ZnTa4GeC2 (No. 187) was studied in PET-OMAD-S (machine-learned potential), where its single-crystal elastic constant C44 equals 124.2 GPa, its ν (Hill average) equals 0.286, its polycrystalline longitudinal sound velocity equals 4.810 km/s, its vt (polycrystal) equals 2.631 km/s and its elastic Debye temperature θD equals 363.1 K.

MgK2Br2I2 (No. 139) was studied in SevenNet-0 (machine-learned potential), where its single-crystal elastic constant C44 equals 1.60 GPa, its largest normal-mode wavenumber at the simulation cell's Brillouin-zone center equals 186.2 cm⁻¹, its ν (Hill average) equals 0.378, its polycrystalline longitudinal sound velocity equals 2.684 km/s, its vt (polycrystal) equals 1.188 km/s and its elastic Debye temperature θD equals 120.2 K.

InZnAg (No. 216) was studied in PBEsol, where its single-crystal elastic constant C44 equals 12.41 GPa, its free-carrier plasma energy averaged over all directions equals 8.464 eV, its ρ × λ (directional average) equals 8.930 10⁻¹⁶ Ω m², its ν (Hill average) equals 0.436, its polycrystalline longitudinal sound velocity equals 3.247 km/s and its vt (polycrystal) equals 1.091 km/s.

La4SiGeS2 (No. 119) was studied in PET-OMat-S (machine-learned potential), where its single-crystal elastic constant C44 equals 23.63 GPa, its ν (Hill average) equals 0.264, its polycrystalline longitudinal sound velocity equals 4.562 km/s, its vt (polycrystal) equals 2.582 km/s and its elastic Debye temperature θD equals 282.0 K.

Within MACE-MPA-0 (machine-learned potential), Hg3LiPd2Y6 (No. 107) is found to have a single-crystal elastic constant C44 of 29.37 GPa, a ν (Hill average) of 0.314, a polycrystalline longitudinal sound velocity of 3.562 km/s, a vt (polycrystal) of 1.856 km/s and an elastic Debye temperature θD of 213.5 K.

Within PET-OMAD-S (machine-learned potential), Ga7P2As4Sb (No. 160) is found to have a single-crystal elastic constant C44 of 32.03 GPa, a ν (Hill average) of 0.265, an empirical Vickers hardness estimate of 5.422 GPa, a polycrystalline longitudinal sound velocity of 4.704 km/s, a vt (polycrystal) of 2.659 km/s and an elastic Debye temperature θD of 311.0 K.

Within PET-OMAD-S (machine-learned potential), Mg2SeTe (No. 156) is found to have a single-crystal elastic constant C44 of 10.42 GPa, a ν (Hill average) of 0.367, a polycrystalline longitudinal sound velocity of 3.885 km/s, a vt (polycrystal) of 1.782 km/s and an elastic Debye temperature θD of 193.3 K.

In2GeS (No. 122) was studied in LDA, where its single-crystal elastic constant C44 equals 30.76 GPa, its largest normal-mode wavenumber at the simulation cell's Brillouin-zone center equals 251.9 cm⁻¹, its ν (Hill average) equals 0.319, its polycrystalline longitudinal sound velocity equals 4.023 km/s, its vt (polycrystal) equals 2.076 km/s and its elastic Debye temperature θD equals 231.6 K.

Within PET-MAD-S 1.6 (machine-learned potential), ZnRhHf4 (No. 123) is found to have a single-crystal elastic constant C44 of 77.88 GPa, a ν (Hill average) of 0.323, a polycrystalline longitudinal sound velocity of 3.777 km/s, a vt (polycrystal) of 1.930 km/s and an elastic Debye temperature θD of 240.9 K.

Within PET-MAD-S 1.6+D3(BJ) (machine-learned potential), AlCaPO (No. 186) is found to have a single-crystal elastic constant C44 of 51.99 GPa, a ν (Hill average) of 0.253, a polycrystalline longitudinal sound velocity of 7.442 km/s, a vt (polycrystal) of 4.279 km/s and an elastic Debye temperature θD of 547.9 K.

Within SevenNet-l3i5 (machine-learned potential), PbCaO2S (No. 99) is found to have a single-crystal elastic constant C44 of 13.59 GPa, a ν (Hill average) of 0.314, a polycrystalline longitudinal sound velocity of 3.911 km/s, a vt (polycrystal) of 2.037 km/s and an elastic Debye temperature θD of 253.7 K.

Mo2Co (I4/mcm) was studied in PET-OMat-S (machine-learned potential), where its single-crystal elastic constant C44 equals 106.3 GPa, its ν (Hill average) equals 0.331, its polycrystalline longitudinal sound velocity equals 6.075 km/s, its vt (polycrystal) equals 3.054 km/s and its elastic Debye temperature θD equals 423.2 K.

chalcopyrite magnesium silicon arsenide (No. 122) was studied in PET-OMAD-S (machine-learned potential), where its single-crystal elastic constant C44 equals 37.88 GPa, its ν (Hill average) equals 0.323, its polycrystalline longitudinal sound velocity equals 5.059 km/s, its vt (polycrystal) equals 2.587 km/s and its elastic Debye temperature θD equals 301.8 K.

Within PET-OMat-S (machine-learned potential), Ti3NbRu4 (P4/mmm) is found to have a single-crystal elastic constant C44 of 88.47 GPa, a ν (Hill average) of 0.304, a polycrystalline longitudinal sound velocity of 6.176 km/s, a vt (polycrystal) of 3.277 km/s and an elastic Debye temperature θD of 442.4 K.

Within SevenNet-0 (machine-learned potential), Sr2CuGe (R3m) is found to have a single-crystal elastic constant C44 of 1.87 GPa and a ν (Hill average) of 0.306.

Li2HfCl6 (R-3) was studied in PET-OMat-S+D3(BJ) (machine-learned potential), where its single-crystal elastic constant C44 equals 7.25 GPa and its ν (Hill average) equals 0.231.